harmonic transition-state theory on rev-vdW-DF2 predicts that the ligand dissociation step AlH2(acac)(ad) → AlH2(ad) + acac(ad) on the Al/Ru-terminated (110) face of RuAl (acac: acetylacetonate) (remark: this method missed its lab check on barriers; only an estimate, as no saddle converged) has a log10 of the forward rate constant in s⁻¹ (200 °C) of -14.0, a log10 of the forward rate constant in s⁻¹ (300 °C) of -9.7, a log10 of the forward rate constant in s⁻¹ (400 °C) of -6.7, a log10 of the backward rate constant in s⁻¹ (300 °C, per site at unit coverages) of 0.9 and a log10 of the reaction probability per collision from the gas (300 °C) of 0.0. rev-vdW-DF2 predicts that the reaction Al(Me-amd)(CH3)2* → Al(Me-amd)(CH3)* + CH3* on Al-terminated NiAl(100) (Me-amd: N,N'-dimethylacetamidinate) (remark: close to its periodic image, so may depend on the cell's size) has a Al-C distance in the transition state (breaking bond) of 3.57 Å, a magnitude of the transition state's imaginary frequency (rigid slab) of 107 cm-1 and a zero-point correction to the forward barrier of -0.04 eV. r2SCAN+rVV10 gives the band of the Hf-O stretch of O bonded to Hf and Ta (one mode per cell) at the reacting site after the step Ta-O-H* + HfCl4 → Ta-O-HfCl3* + HCl (earlier: TaCl5 binds at O-H and loses Cl as HCl, then H2O replaces the grafted group's Cl with OH, releasing HCl (four times)) on α-cristobalite SiO2(101) with a single-silanol density of 4.9 nm⁻² (cell area 1.6 nm²) (remark: such values missed their lab check in r2SCAN+rVV10; the product may have lower forms) a harmonic wavenumber of 613 cm-1. PBEsol ΔSCF on r2SCAN+rVV10 geometries predicts that a surface Ga atom (bonded to 3 O, and to O of the adsorbate; 0.1 Å below the adsorbate-free surface's top heavy atom) beside intact adsorbed acetylacetone (enol) on bare (010)-oriented β-Ga2O3 surface (coverage 0.73 × 10¹⁴ cm⁻²) (remark: its lab check passed, but had no case like this; the surface is metastable, as it has a lower form; its calibration, in a metal, may not carry over; at best metastable, as a reacted form is lower; a bond of the surface opens) has a core-level Ga 2p3/2 binding energy (from the vacuum level of the adsorbate-free surface, calibrated to one measured line) of 1122.71 eV. r2SCAN meta-GGA predicts that La(Zr)-N(O) in monoclinic ZrO2 (ground-state structure at each charge state q) (remark: not checked against measurements) has a lowest principal value of the elastic dipole (positive if it expands the crystal) (charge 0) of 10.8 eV, a middle principal value of the elastic dipole (positive if it expands the crystal) (charge 0) of 17.8 eV and a highest principal value of the elastic dipole (positive if it expands the crystal) (charge 0) of 26.3 eV. GGA-PBEsol predicts that the band of the Hf-F stretch of F bonded to Hf and Mo (mixed with the Mo-F stretch of F bonded to Hf and Mo; the 2nd highest in wavenumber of 3 such; one mode per cell) at the reacting site after the step MoF6 → MoF5* + F* on (-111)-oriented monoclinic HfO2 with a bare surface (cell area 1.3 nm²) (remark: not checked against measurements; other bonds also changed, which the equation doesn't show; the product may have lower forms) has an infrared intensity (per cell, field normal to the surface) of 10 km/mol. r2SCAN-D4 on a saddle from the learned potential OrbMol-v2 gives the gas-phase ligand exchange RhF6 + AlI3 → RhF5I + AlFI2 (remark: not checked against measurements; DFT didn't confirm this saddle) a transition-state electronic energy relative to the separated reactants (quartet path, step 2 of 2) of -291.2 kJ/mol. rev-vdW-DF2 predicts that the elementary step SiH3Cl* → SiH2Cl* + H* on NbSi2(10-12) (Si termination) with CH3 pre-adsorbed at 7.8 per nm² (surface cell area 1.53 nm²) (remark: this method missed its lab check on clean surfaces' barriers; the surface itself rearranges; the layer rearranges into a higher form than its reference, and a lower one may exist; may include a further rebuilding of the surface) has an activation barrier from the adsorbed reactant of 0.05 eV, a reverse activation barrier from the separately adsorbed products of 0.56 eV and an energy of the transition state less that on the clean surface, both relative to the gas of 0.70 eV. HSE06 hybrid DFT predicts that Ta(Sb) in BiSbTe3 in P2/m (alloy with ordered site occupancies) (remark: a further charge may be stable; this method missed its lab check) has a highest stable charge of 2 e and a lowest stable charge of 0.00 e. CCSD(T)//ωB97X-D3(BJ) gives the gas-phase ligand-exchange reaction MoO2(CH3)Cl + Al(CH3)3 → MoO2(CH3)2 + Al(CH3)2Cl (remark: not checked against measurements; the saddle lies below the separated products; part of the path wasn't followed, so the barrier may be higher; its basis overbinds saddles with such heavy atoms, so the barrier is probably too low) a transition-state enthalpy at 298 K (relative to the separated reactants, singlet path) of -44.1 kJ/mol. rev-vdW-DF2 gives a single Ru adatom on monolayer h-BN under 1.5% of biaxial tension (remark: the same calculation in r2SCAN+rVV10 missed its lab check on barriers) a hopping diffusion barrier in the easiest direction of 0.387 eV. DD-r2SCAN gives Sn(C)-V(C) in diamond (C) (M_tot = 2 μ_B at q = 0, M_tot = 1 μ_B at q = -1) (remark: such values missed their lab check) a vertical emission energy if radiative (electron capture at charge 0) of 3.14 eV, a vertical photoionization energy (electron release from charge -1) of 3.22 eV, a vertical emission energy if radiative (hole capture at charge -1) of 2.36 eV and a vertical photoionization energy (hole release from charge 0) of 2.45 eV.